Simulation summary

* Ti6PtSn (Pm-3), neutral Sn vacancy, 32-atom cell: r²SCAN+SOC density of electronic states g(E) within roughly 0.4 eV on either side of the Fermi level 1.138 states/eV per atom
* tetragonal PrBi2O4Br (No. 123), neutral interstitial O, 32-atom cell: r2SCAN density of electronic states g(E) within roughly 0.4 eV on either side of the Fermi level 0.296 states/eV per atom, spin polarization near E_F 86.65 %, largest atomic spin magnetic moment 1.808 Bohr magnetons